Simulation summary

Calculations on gaseous SnH2F (name: fluorodihydridotin) with G0W0@ωB97X-D3(BJ)//ωB97X-D3(BJ) (remark: not checked against measurements) yield a negative of the energy of occupied level 1 relative to vacuum, counted from the highest, degenerate levels grouped of 9.2 eV, a negative of the energy of occupied level 2 relative to vacuum, counted from the highest, degenerate levels grouped of 11.9 eV, a negative of the energy of occupied level 3 relative to vacuum, counted from the highest, degenerate levels grouped of 12.4 eV, a negative of the energy of occupied level 4 relative to vacuum, counted from the highest, degenerate levels grouped of 13.8 eV, a negative of the energy of occupied level 5 relative to vacuum, counted from the highest, degenerate levels grouped of 13.9 eV and a negative of the energy of occupied level 6 relative to vacuum, counted from the highest, degenerate levels grouped of 14.2 eV.